First-principles data

We ran PBEsol on HSE06 geometries on Os on Ga's site in InGaZnO4 in P2/m (Ga and Zn ordered in rows, charge 0, spin 3/2, about Cs symmetry, nucleus: Os with 5 O at 1.95 to 2.22 Å, part of the defect and with the most spin) (remark: transition-metal guests' couplings missed their lab check; much of the isotropic part may be the PAW potential's error; the PAW potential made test molecules' isotropic parts too large; the orbital term is left out, and may be large; the isotropic part lacks core polarization) and found that its isotropic ¹⁸⁹Os hyperfine coupling a is 97.5 MHz.
We ran DD-PBE0 on HSE06 geometries on Os on the Zn site (Os_Zn) in zincite (zinc(II) oxide) (charge +1, spin 3/2, about Cs symmetry, nucleus: Os with 5 O at 1.96 to 2.25 Å, part of the defect and with the most spin) (remark: transition-metal guests' couplings missed their lab check; the ground state is unsure; much of the isotropic part may be the PAW potential's error; the PAW potential made test molecules' isotropic parts too large; the orbital term is left out, and may be large; the isotropic part lacks core polarization) and found that its isotropic ¹⁸⁹Os hyperfine coupling a is -2.70 MHz.
We ran HSE on Os on the Al site (Os_Al) in wurtzite aluminum nitride in P63mc (charge 0, spin 1/2, about Cs symmetry, nucleus: Os with 4 N at 2.00 to 2.14 Å, part of the defect and with the most spin) (remark: transition-metal guests' couplings missed their lab check; much of the isotropic part may be the PAW potential's error; the PAW potential made test molecules' isotropic parts too large; the orbital term is left out, and may be large; the isotropic part lacks core polarization; in a test radical the isotropic part was over 25% off the all-electron value) and found that its isotropic ¹⁸⁹Os hyperfine coupling a is -149 MHz.